Task: estimate the hybrid DFT (HSE06) result for N replacing O in rutile tin dioxide (charge +3, spin 1, about C1 symmetry, nucleus: Sn with 6 O at 1.98 to 2.31 Å, 2.99 Å from the atom with the most spin) (remark: this charge is never the stable one; the isotropic part lacks core polarization).
Answer: principal ¹¹⁹Sn hyperfine coupling constant of smallest magnitude -58.3 MHz, ¹¹⁹Sn hyperfine A-tensor eigenvalue with the second-largest absolute value -58.6 MHz and largest-magnitude principal value of the ¹¹⁹Sn hyperfine tensor -85.0 MHz